Calculated properties

crystal  space group  system  method  remark  enthalpy of formation [eV per atom]  observed
GeSb2Se4  No. 119  -  DFT-HSE06  doubtful: it includes the strain energy of another functional's geometry  -0.13  -
Cs2MoOBr5  I4mm  -  DFT-r2SCAN  -  -1.68  -
GaAl4P4As  I-4  -  DFT-PBEsol  -  -0.51  -
BeMg2SSe2  No. 44  -  PET-OMAD-S (machine-learned potential)  -  -1.09  -
LiIrSi2O6  No. 146  -  MACE-MPA-0 (machine-learned potential)  -  -1.96  -
SrPbCuO2F2  No. 63  -  r²SCAN+rVV10  -  -2.27  -
Sc3C  R-3c  -  r²SCAN+rVV10  doubtful: it includes the strain energy of another functional's geometry  -0.36  -
PdNi3  C2/m  spins ferromagnetic  DFT-PBEsol  -  0.05  -
Ag5In2  No. 2  -  DFT-PBEsol  -  -0.05  -
CHN5O3  Cc  -  MACE-MPA-0 (machine-learned potential)  doubtful: it includes the strain energy of another functional's geometry  0.01  -
Cu2SnTe3  No. 11  -  r²SCAN+D3(BJ)  doubtful: it includes the strain energy of another functional's geometry  -0.03  Cu2SnTe3 (phase not stated): formation enthalpy -118.7 kJ/mol (298 K, EMF)
BaGe7P12  No. 148  -  MACE-MPA-0 (machine-learned potential)  -  -0.15  -